Computed values

r2SCAN with semicore states run on amorphous In-Ga-Zn-O (In:Ga:Zn = 1:3:2), O atom (bonded to 2 In and 1 Ga at 1.80 to 2.08 Å), undefected host, quenched structure no. 5 (remark: such values missed their lab check; a learned potential made the glass) finished: C_Q(¹⁷O) = 5.39 MHz
HSE06 on r2SCAN geometries run on amorphous InGaZnO4, O atom (bonded to 3 In; 2.62 Å from the defect) at interstitial H (charge -1; as H on metal; nearest metals In at 1.8 Å, Zn at 2.0 Å, In at 2.2 Å, In at 2.7 Å and Zn at 2.8 Å) (remark: such values missed their lab check; a learned potential made the glass; usually not the lowest form at this charge) finished: C_Q(¹⁷O) = 3.88 MHz
HSE06 on r2SCAN geometries run on amorphous In-Ga-Zn-O (In:Ga:Zn = 2:3:1), O atom (bonded to 3 Ga; 3.76 Å from the defect) at an O vacancy holding two H (charge 0; as two H on metals; the missing O was bonded to 1 In and 2 Ga; nearest metals Ga at 1.8 Å, In at 2.1 Å, Ga at 2.5 Å, Zn at 3.3 Å and Ga at 3.4 Å) (remark: such values missed their lab check; a learned potential made the glass) finished: C_Q(¹⁷O) = 5.03 MHz
HSE06 on r2SCAN geometries run on amorphous In-Ga-O with In:Ga = 1:5, O atom (bonded to 3 Ga at 1.89 to 1.94 Å), undefected host, quenched structure no. 1 (remark: such values missed their lab check; a learned potential made the glass) finished: C_Q(¹⁷O) = 4.56 MHz